* cubic TiC(100)/cubic HfN(100): r2SCAN+rVV10 work of separation 4.70 J/m², shortest distance across 2.17 Å, contact potential 2.47 eV
* L12 Ni3Al: r2SCAN formation energy -0.42 eV/atom; vs measured: formation enthalpy = -37.6 kcal/mol (Cu3Au type)
* bcc Cr(110)/cubic C(110) Schottky contact, fit 3: r2SCAN+rVV10 with HSE06 band edges (remark: this method failed a lab check: a barrier's change between two metals on one substrate) electron barrier 4.36 eV, hole barrier 0.946 eV
* P42/mnm GeO2(100) on I-42d CuPN2(101): r2SCAN+rVV10 with HSE06 band edges valence offset (film less substrate) -1.90 eV, conduction offset (film less substrate) -1.44 eV
* fcc Rh(110)/hexagonal BN(0001) Schottky contact: r2SCAN+rVV10 with HSE06 band edges (remark: this method failed a lab check: a barrier's change between two metals on one substrate) electron barrier 2.51 eV, hole barrier 3.01 eV
* hexagonal GaN(0001)B on cubic BP(111)A, fit 2: r2SCAN+rVV10 with HSE06 band edges valence offset (film less substrate) -2.11 eV, conduction offset (film less substrate) -0.860 eV
* Ag/InAs(100) interface: r2SCAN with HSE06 band edges (remark: this method failed a lab check: a barrier's change between two contacts on one III–V crystal; this method failed a lab check: a barrier's change between two nitrides or other such compounds on Si or Ge) electron barrier -0.361 eV, hole barrier 0.610 eV
* tetragonal CuAlSe2(110) on zinc-blende BeTe(110): r2SCAN+rVV10 with HSE06 band edges valence offset (film less substrate) -0.502 eV, conduction offset (film less substrate) -0.576 eV
* hexagonal CdS(11-20) on tetragonal MgH2(110): r2SCAN+rVV10 with HSE06 band edges valence offset (film less substrate) 0.952 eV, conduction offset (film less substrate) -1.74 eV
* rhombohedral Al2O3(0001)/cubic GaAs(111)A, fit 2: r2SCAN+rVV10 work of separation 1.10 J/m², shortest distance across 2.16 Å, interface dipole -1.87 eV
* zinc-blende ZnTe(111)A on trigonal Ge2Sb2Te5(0001), fit 2: r2SCAN+rVV10 with HSE06 band edges valence offset (film less substrate) 0.180 eV, conduction offset (film less substrate) 1.88 eV
* HfO2 (space group P42/nmc): r2SCAN bulk modulus 201 GPa; vs measured: HfO2 (PbCl2 type, Pnma): bulk modulus = 340 GPa
* hexagonal ZnO(11-20)/mullite-type Bi2Al4O9(100), fit 2: r2SCAN+rVV10 work of separation 0.828 J/m², shortest distance across 1.88 Å, interface dipole 1.99 eV
* R-3m Bi2Se3(0001) on P-3m1 MgI2(0001): r2SCAN+rVV10 with HSE06 band edges valence offset (film less substrate) 0.938 eV, conduction offset (film less substrate) -2.98 eV
* hexagonal MoC(10-10)/cubic BaSnO3(100): r2SCAN+rVV10 (remark: this method failed a lab check: work of separation) work of separation 1.86 J/m²
* fcc Al(111)/hexagonal AlN(11-20): r2SCAN+rVV10 (remark: this method failed a lab check: work of separation) work of separation 1.93 J/m²